Computed values

compound & symmetry & system & functional & remark & result \\
\hline
IGZO & P2/m & V_O–V_In, cation-ordered, In site with 6 O neighbours (mean 2.19 Å) and O site with 3 In + 1 Zn neighbours (mean 2.12 Å), moment 1 μB in charge state 0 and 0 μB in charge state -1 & DD-r2SCAN & - & offset ΔQ of the potential energy curve minima for charge states 0 and -1 3.04 amu^½ Å; largest atom displacement on changing charge state, 0/-1 0.19 angstrom \\
single-silanol-terminated (101) surface of α-cristobalite SiO2 with a hydroxyl density of 4.9 nm⁻² & - & etch step (*O)Si(OH)3 + H2O(g) + NH3(g) → *OH + NH3(g) + Si(OH)4(g) (H2O breaking the last Si-O back bond, with NH3 as the proton's relay; once the site has reacted with 2 H2O), 1.63 nm² surface cell & HSE06-D3(BJ)//r2SCAN+rVV10 with a CCSD(T) cluster correction & not checked against measurements & E_coads (both molecules before reaction, negative when bound) -1.18 eV; overall reaction energy (isolated reactants to isolated products) 0.74 eV; ΔE (separated reactants → adsorbed products) -0.77 eV; combined desorption energy of the two volatile products 1.52 eV \\